DFT results

formula & symmetry & case & functional & remark & surface formation energy [J/m2] \\
\hline
Y5PtAu4 & P4/mmm & (110) surface, 5.0 Å film & HSE & doubtful: it includes the strain energy of another functional's geometry & 1.03 \\
FrCdP(100) & P4/nmm & 11.2 Å film & r²SCAN & - & 0.40 \\
Ca$_{2}$SnS$_{4}$(100) & Pbam & 14.1 Å film & GGA-PBEsol & - & 0.88 \\
Ti3Al & I4/mmm & (100) surface, 3.9 Å film & EAM (force field) & - & 1.35 \\